{"formula": "clean Ge(001) 2×1", "case": "reaction PH3(g) → PH2* + H* (dissociative adsorption; PH2 goes to the Ge atom and H to the P atom) at the two atoms of one dimer (bare Ge and bare P), 2.56 nm² cell", "xc": "r2SCAN+rVV10", "length of the new P-Ge bond in the product [Å]": 2.35, "length of the new H-P bond in the product [Å]": 1.42}
{"formula": "gaseous HfCl(NMe2)2", "case": "name: chlorobis(dimethylamido)hafnium", "xc": "binary-encounter-Bethe (BEB) theory on Hartree-Fock orbitals with an ωB97M-V threshold", "remark": "not checked against measurements; Hartree-Fock's electronic state may differ from DFT's", "total electron-impact ionization cross section at 8 eV [Å²]": 0.478, "total electron-impact ionization cross section at 10 eV [Å²]": 1.02, "total electron-impact ionization cross section at 12 eV [Å²]": 1.92, "total electron-impact ionization cross section at 15 eV [Å²]": 4.13, "total electron-impact ionization cross section at 20 eV [Å²]": 8.97, "total electron-impact ionization cross section at 30 eV [Å²]": 16.0}
{"formula": "SiCl3I* dissociation to SiCl2I* + Cl* over Si-terminated TiSi(210) (lattice constants b < c < a)", "xc": "r2SCAN+rVV10//rev-vdW-DF2", "remark": "the same calculation in rev-vdW-DF2 missed its lab check; DFT didn't follow the whole path", "activation barrier from the adsorbed reactant [eV]": 0.34, "energy of the transition state relative to the gas-phase reactant [eV]": -0.49}
{"formula": "hexagonal lanthana", "case": "H–H complex (H_{i}–H_{i}), in its lowest form at each charge", "xc": "DD-r2SCAN", "remark": "not checked against measurements", "relaxation volume (charge 0) [Å³]": 2.5, "slope of the formation energy with tensile biaxial strain in the (001) plane (charge 0) [meV/%]": -50, "slope of the formation energy with tensile strain under uniaxial stress along [100] (charge 0, minimum over orientations) [meV/%]": -20, "slope of the formation energy with tensile strain under uniaxial stress along [100] (charge 0, maximum over orientations) [meV/%]": -4}
{"formula": "hafnon (hafnium silicate)", "case": "missing Hf atom, net spin 0 μB at charge -2 and 1 μB at charge -3", "xc": "r2SCAN", "remark": "one charge is never the lowest (negative U); less sure for a partly filled level", "mass-weighted displacement ΔQ between the charge states (-2/-3) [amu^½ Å]": 6.96, "largest displacement of an atom between the charge states (-2/-3) [Å]": 0.96}
{"formula": "a-InGaZnO4 (low density, 5.24 g/cc)", "case": "O vacancy (charge +1; the missing O was bonded to 1 Ga and 2 Zn; nearest metals Ga at 1.9 Å, Zn at 2.3 Å, Zn at 2.3 Å, Zn at 3.1 Å and In at 3.7 Å)", "xc": "HSE06 on r2SCAN geometries", "remark": "not checked against measurements; a learned potential made the glass; this form is never the stable one in HSE06", "standard deviation of the whole ESR pattern from In, Ga and H hyperfine splittings [mT]": 115.3, "standard deviation of the whole ESR pattern from In, Ga and H hyperfine splittings (without the nucleus that adds most) [mT]": 16.7, "participation ratio of the spin (as a share of a cell of about 170 atoms)": 0.024}
{"formula": "a-In-Ga-O (cation ratio In:Ga = 3:1)", "case": "In atom (with a share of the trapped electrons; neighbours O at 2.16, 2.26, 2.29 and 2.44 Å; nearest metal Ga at 2.71 Å; 1.89 Å from the defect) at an O vacancy (charge 0; the missing O was bonded to 1 In and 2 Ga; nearest metals Ga at 1.5 Å, In at 1.9 Å, Ga at 2.4 Å, Ga at 2.7 Å and Ga at 3.5 Å)", "xc": "HSE06 on r2SCAN geometries", "remark": "such values missed their lab check, which had only other elements; a learned potential made the glass", "quadrupole coupling C_Q of ¹¹⁵In [MHz]": -257, "field-gradient asymmetry η": 0.83}
{"formula": "an intermediate of the gas-phase ligand exchange MoF6 + Al(CH3)2Cl → MoClF5 + Al(CH3)2F", "case": "singlet, with both the old and the new bonds", "xc": "r2SCAN-D4//ωB97X-D3(BJ)", "remark": "not checked against measurements", "enthalpy at 298 K relative to the separated reactants [kJ/mol]": -38.7}
{"formula": "Si(100)(2×1)-H, one H atop each dimer atom", "case": "etch step (*Si)2(*SiH)SiCl + HCl(g) → (*Si)(*SiH)SiCl2 + *SiH (HCl breaking the Si-Si back bond), 1.18 nm² cell", "xc": "r2SCAN+rVV10", "remark": "other bonds change too", "length of the new Si-Cl bond in the product [Å]": 2.08, "length of the new Si-H bond in the product [Å]": 1.50}
{"formula": "non-crystalline In–Ga–Zn oxide with [In]:[Ga]:[Zn] = 1:1:2", "case": "O atom (neighbours Ga at 1.83 Å (which has 4 O), Zn at 2.16 Å (5 O), Zn at 2.18 Å (5 O), In at 2.19 Å (5 O); 3.35 Å from the defect) at an O vacancy (charge +2; the missing O was bonded to 2 In and 2 Zn; nearest metals Zn at 1.7 Å, In at 2.6 Å, Ga at 3.0 Å, Zn at 3.1 Å and Zn at 3.2 Å)", "xc": "LAK on r2SCAN geometries", "remark": "such values missed their lab check; a learned potential made the glass; includes a lasting rearrangement of the glass", "quadrupole coupling C_Q of ¹⁷O [MHz]": 3.21, "field-gradient asymmetry η": 0.66}
{"formula": "Ge (germanium)", "sg": "#227", "case": "Pt interstitial at the (111) coherent twin boundary, charge 0", "xc": "r2SCAN (VASP)", "remark": "not checked against measurements", "segregation energy (on the lowest site in the fault, negative if bound) [eV]": -0.165}
{"formula": "CCHCH(O)CH2CC* + O* → CCCH2CH(O)CC* + OH* step on the (110) surface of W", "xc": "harmonic transition-state theory on rev-vdW-DF2", "remark": "this method missed its lab check on barriers", "log10 of the forward rate constant in s⁻¹ (200 °C, per site at unit coverages)": -6.0, "log10 of the forward rate constant in s⁻¹ (300 °C, per site at unit coverages)": -2.6, "log10 of the forward rate constant in s⁻¹ (400 °C, per site at unit coverages)": -0.2, "log10 of the backward rate constant in s⁻¹ (300 °C, per site at unit coverages)": 6.6}
{"formula": "HNMe2 adsorbed on bare monoclinic HfO2(-111)", "case": "coverage 0.76 per nm², intact", "xc": "rev-vdW-DF2//r2SCAN+rVV10", "adsorption energy (negative if bound) [eV]": -1.50}
{"formula": "aqueous equilibrium [TeCl5]⁻ + Cl⁻ ⇌ [TeCl6]²⁻", "xc": "DLPNO-CCSD(T)/CBS//B3LYP-D4 plus ωB97M-V/SMD solvation with no outer waters", "remark": "the same calculation in ωB97M-V/SMD missed its lab check; the method's mean absolute error on like measurements is 9.5 log units", "log10 of the binding constant at 25 °C": 5.5}
{"formula": "*BHCl → *BCl + *H over Ir(111)", "xc": "harmonic transition-state theory on RPBE//rev-vdW-DF2", "remark": "the saddle is mainly another motion than the bond's breaking", "log10 of the forward rate constant in s⁻¹ (200 °C)": 11.8, "log10 of the forward rate constant in s⁻¹ (300 °C)": 12.0, "log10 of the forward rate constant in s⁻¹ (400 °C)": 12.2, "log10 of the backward rate constant in s⁻¹ (300 °C, per site at unit coverages)": 1.4}
{"formula": "clean AlN(10-10) surface", "case": "surface Al atom (bonded to 4 N, and to Ga of the adsorbate; 1.0 Å below the adsorbate-free surface's top heavy atom) beside reacted GaMe3 (split into CH3Ga (on Al and N) and 2 × CH3 (on Al)), coverage 1.08 per nm²", "xc": "r2SCAN ΔSCF on r2SCAN+rVV10 geometries", "remark": "its lab check passed, but had no case like this; other products may be lower", "core-level Al 2p3/2 binding-energy shift (relative to the substrate's own line) [eV]": 0.02, "initial-state part of the Al 2p3/2 shift (relative to the substrate's own line) [eV]": -0.02, "final-state (screening) part of the Al 2p3/2 shift (relative to the substrate's own line) [eV]": 0.04}
{"formula": "gas-phase dissociative ionization e⁻ + SiCl(OMe)3 → Si(OMe)3⁺ + Cl + 2 e⁻", "xc": "r2SCAN-D4//ωB97X-D3(BJ)", "remark": "not checked against measurements", "thermochemical threshold energy at 0 K [eV]": 11.25}
{"formula": "substitutional Cl on the Al site at the Σ5(210)[001] symmetric tilt grain boundary of CsCl-type NiAl", "case": "5.45 solute atoms per nm²", "xc": "PBEsol + Landauer transport", "remark": "the same calculation in r2SCAN missed its lab check on pure metals' clean boundaries; may not be converged", "specific resistance added to the clean boundary's [fΩ m²]": 0.527, "specific resistance [fΩ m²]": 1.31, "mean electron reflection probability [%]": 57.2, "Landauer conductance per area [×10¹⁵ S/m²]": 0.4370}
{"formula": "hydrogen-terminated 4H-SiC(0001) surface with one H bonded to each topmost Si", "case": "HfCl4 adsorbed, 0.98 nm² cell, gas at 10 Pa", "xc": "transition-state theory on ωB97M-V//r2SCAN+rVV10", "remark": "not checked against measurements; on the hexagonally stacked one of this polytype's two terraces", "log10 of the equilibrium fractional coverage by the intact molecule, ignoring reactions (250 °C)": -9.2}
{"formula": "the gas-phase dissociation AlMe3(OH2) → AlMe2(OH2) + CH3", "xc": "ωB97M-V//ωB97X-D3(BJ)", "remark": "not checked against measurements", "bond dissociation energy at 0 K [eV]": 3.79}
{"formula": "cubic zinc-blende Al0.75Sc0.25N with 8.33% of the cations substituted by Y", "case": "stress-free, one quasi-random Al32Sc12Y4N48 cell", "xc": "r2SCAN+rVV10", "remark": "not checked against measurements", "lattice constant a [Å]": 4.561}
{"formula": "gas-phase reaction MoO2Br2 + SiH3OSiOSiH3 → MoO2(SiBr(OSiH3)2)Br", "case": "second reactant: a molecular model of a twofold Si, which is a silylene; surface modeled: silica", "xc": "ωB97X-D3(BJ)", "transition-state entropy at 298 K and 1 bar (relative to the separated reactants, singlet path, step 2 of 2) [J/(mol K)]": -193.2, "zero-point contribution to the transition-state enthalpy (relative to the separated reactants, singlet path, step 2 of 2) [kJ/mol]": 5.4}
{"formula": "MoI_ads → Mo_ads + I_ads on tetragonal-phase MoSi2(112), Si-terminated", "xc": "r2SCAN+rVV10//rev-vdW-DF2", "remark": "this method puts whole depositions too far uphill", "reaction energy (each species adsorbed separately) [eV]": 0.76}
{"formula": "Ru (ruthenium)", "sg": "#194", "case": "decohesion at a (0001) layer of scandium atoms substituting for ruthenium, 3.95 Sc per nm² or 1 per 4 primitive cells of the plane, neutral cell, cut between atomic planes 2.13 Å apart", "xc": "RPBE on rescaled r2SCAN geometries", "remark": "not checked against measurements", "relaxed work of separation (both faces together) [J/m²]": 4.18}